Compound  Symmetry  Functional  Result  lab value
Mg6Al2B6O5  R-3m  DFT-PBE  density 3.18 g/cm³; energy above competing phases 122 meV/atom; cohesive energy 4.98 eV/atom; states at Fermi level 0.07 per eV per atom  -
lanthanum rhenium silicide LaRe4Si2  #65  DFT (r2SCAN)  density 12.77 g/cm³; energy above competing phases -49 meV/atom; cohesive energy 6.67 eV/atom; states at Fermi level 0.56 per eV per atom  -
GeSi2O6  #15  DFT-PBE  density 2.96 g/cm³; energy above competing phases 22 meV/atom; cohesive energy 5.88 eV/atom  -
LiWN2Cl4  I-4  r2SCAN+U+rVV10  density 3.60 g/cm³; energy above competing phases 110 meV/atom  -
potassium gadolinium indium selenide K2GdInSe4  #121  r2SCAN+rVV10  density 4.89 g/cm³; energy above competing phases 119 meV/atom; cohesive energy 3.90 eV/atom  -
lutetium tantalum carbide LuTaC2  #166  DFT-PBE  density 12.59 g/cm³; energy above competing phases -119 meV/atom; cohesive energy 7.61 eV/atom; states at Fermi level 0.16 per eV per atom  -
cesium telluride CsTe  #221  DFT-PBE  density 4.46 g/cm³; energy above competing phases 331 meV/atom; cohesive energy 2.13 eV/atom; states at Fermi level 0.79 per eV per atom  -
titanium vanadium boride TiVB4  #71  DFT (r2SCAN)  density 4.84 g/cm³; energy above competing phases 6 meV/atom; cohesive energy 6.63 eV/atom; states at Fermi level 0.29 per eV per atom  -
NASICON-type FeTi4(PO4)6  -  r2SCAN+U  density 3.08 g/cm³; energy above competing phases -6 meV/atom  -
silver manganese fluoride AgMnF5  #2  r2SCAN+U+rVV10  density 4.63 g/cm³; energy above competing phases 5 meV/atom; states at Fermi level 0.27 per eV per atom  -
lithium manganese nitride LiMnN2  #122  DFT (r2SCAN)  density 3.50 g/cm³; cohesive energy 4.00 eV/atom; states at Fermi level 0.24 per eV per atom  -
UIr2BeSi  P4/nmm  DFT (r2SCAN)  density 14.02 g/cm³; energy above competing phases -19 meV/atom; cohesive energy 6.47 eV/atom; states at Fermi level 0.37 per eV per atom  -
3R β-indium sesquiselenide  -  DFT-PBE  density 5.48 g/cm³; energy above competing phases 47 meV/atom; cohesive energy 2.98 eV/atom  In2Se3 (P63/mmc): density = 5.67 g/cm³; In2Se3 (phase not stated): cohesive energy = 3.05 eV per atom (heats of formation)
ordered Cs0.5Na1.5O  #164  r2SCAN+rVV10  density 3.58 g/cm³; cohesive energy 2.97 eV/atom  -
Rb2NaSc(BO3)2  P-3m1  DFT (r2SCAN)  density 3.84 g/cm³; cohesive energy 5.64 eV/atom  -
cesium cobalt chloride CsCoCl4  #15  r2SCAN+rVV10  density 3.57 g/cm³; energy above competing phases 103 meV/atom; cohesive energy 3.20 eV/atom  -